Simulation summary

- NaLuS2 (sodium lutetium sulfide) (space group #166), (0001) slab, terminated by a half-occupied layer of Na over S, from the bulk band edges: r²SCAN ionization potential 3.09 eV
- TaCo3 (space group R-3m), (0001) surface, ending in Ta over 3 Co: r²SCAN outer atoms move out from slab middle (Ta) -0.13 Å
- InZrI6 (indium zirconium iodide) (space group #5): r²SCAN+rVV10 magnetic moment 0.00 μB/atom
- AlN, Ni migration by the interstitial mechanism, wurtzite, charge +2, unpaired electrons: 2: HSE (remark: this method missed its lab check) migration barrier (within the (0 0 1) plane) 1.90 eV
- TiAl3-type Ga3Ta(101), terminated by a half-occupied layer of Ga over Ga and Ta: r²SCAN outer atoms move out from slab middle (Ga) -0.16 Å
- Ba19In9N9 (space group C2/m), (11-1) surface, ending in Ba over BaIn, Ba and In: r²SCAN+rVV10 work function 2.34 eV
- beta-B2Mo (space group #166), B_Mo + Mo_B antisite pair, charge: 0: r²SCAN (remark: ends as another defect, in which an exchanged atom lies far from the site that it was given) energy to exchange two nearby atoms 5.88 eV
- ZnMo2O7 (zinc molybdenum oxide) (space group #4), F incorporated on the O sublattice, site 2a at 0.25 0.79 0.41: HSE transition level above valence band (+1/0) 3.43 eV, transition level below conduction band (+1/0) 1.43 eV
- ZnBr2 (space group I41/acd), interstitial Zn: r²SCAN+rVV10 with HSE06 band edges (remark: further charges may be stable) unpaired electrons (charge +2) 0.00, unpaired electrons (charge +1) 1, unpaired electrons (charge 0) 0.00
- mazorite (Ba3O8P2), (01-15) slab, terminated by 3 O over O, from the bulk band edges: HSE electron affinity 0.21 eV
- Ni2SeTe3 (space group #12): r²SCAN+rVV10 exfoliation energy 33.3 meV/Å², exfoliation energy 137 meV/atom, layer states at Fermi level 0.47 per eV per atom, layer work function 4.70 eV, layer thickness between outermost nuclei 3.18 Å
- La2NiSb (lanthanum nickel antimonide) (space group #62), (101) slab, terminated by Sb over La: r²SCAN+rVV10 outer atoms move out from slab middle (Sb) -0.15 Å
- Sr2Cu3 intermetallic (space group #63), (010) slab, terminated by Sr over Cu: r²SCAN work function 2.61 eV
- CSi (space group #156), Al incorporated on the C sublattice, site 1c at 2/3 1/3 0.95, in the growth that favours it most: r²SCAN with HSE06 band edges (remark: further charges may be stable) formation energy with Fermi level in mid gap 7.19 eV
- hexagonal GeO2, N incorporated on the O sublattice paired with a vacant O site: HSE (remark: N_O–v_O(0) has rearranged away from the named sites) net spin moment (charge 0) 1 μB
- BaCu2F2Se2Sr (space group #99), Br incorporated on the Se sublattice, site 1a at 0 0 0.5: HSE transition level above valence band (+1/-1) 2.16 eV, transition level below conduction band (+1/-1) 0.37 eV